First-principles data

With DFT (r2SCAN), we obtain for chlorine substituted on an Si site at the coincidence interface of tetragonal MoSi2(110) with N-terminated wurtzite-structure AlN(000-1) (one solute atom per 0.71 nm², with AlN strained -2.8% and -3.1% to fit a 4:9 surface-cell match at 0.1° rotation) (remark: not checked against measurements; an idealized interface, with no sites tried inside the AlN; the conductor would break within itself first; the fracture surfaces are metastable) an E_seg,FS (substitutional site in bulk MoSi2, solute on the MoSi2 fracture surface, negative if favourable) of -6.40 eV.